compound	space group	system	functional	result
CuAu-ordered GaAlAs2	P-4m2	Si on As's site, an ordered alloy	DD-RSH-CAM	distance from the Si atom to its nearest neighbour, Al (charge 0) 2.40 Å; displacement of the Si atom from the lattice site (charge 0) 0.04 Å
zinc-blende AlAs	F-43m	Si on As's site	DD-RSH-CAM	distance from the Si atom to its nearest neighbour, Al (charge 0) 2.42 Å; displacement of the Si atom from the lattice site (charge 0) 0.06 Å
ordered In0.75Al0.25As	P-43m	Si atom occupying an As lattice site (SiAs), chemically ordered alloy	hybrid DFT (HSE06)	distance from the Si atom to its nearest neighbour, Al (charge 0) 2.45 Å; displacement of the Si atom from the lattice site (charge 0) 0.08 Å
cubic aluminum phosphide	-	interstitial Si (Si_i)	hybrid DFT (HSE06)	distance from the Si atom to its nearest neighbour, Al (charge +2) 2.57 Å; distance from the Si atom to its nearest neighbour, P (charge +1) 2.26 Å; distance from the Si atom to its nearest neighbour, P (charge 0) 2.27 Å